We ran r2SCAN+U+rVV10 on BaMnSn$_{2}$Br$_{8}$ (P$\bar{1}$, triclinic) and found that its mean Ba Bader volume is 28.5 Å³, its mean Mn Bader volume is 12.4 Å³, its mean Sn Bader volume is 25.3 Å³ and its mean Br Bader volume is 35.4 Å³. We ran r2SCAN+U on Li$_{3}$MgNi$_{3}$O$_{8}$ (P1, triclinic) and found that its mean Li Bader volume is 3.0 Å³, its mean Mg Bader volume is 4.1 Å³, its mean Ni Bader volume is 6.9 Å³ and its mean O Bader volume is 12.4 Å³. We ran r2SCAN meta-GGA on Y$_{3}$CoSi$_{2}$ (Pnma, orthorhombic) and found that its mean Y Bader volume is 17.2 Å³, its mean Co Bader volume is 19.6 Å³ and its mean Si Bader volume is 30.1 Å³. When Mg$_{3}$Mn$_{2}$O$_{8}$ (Cmce, orthorhombic) is calculated with r2SCAN+U, the mean Mg Bader volume is 4.6 Å³, the mean Mn Bader volume is 7.5 Å³ and the mean O Bader volume is 13.9 Å³.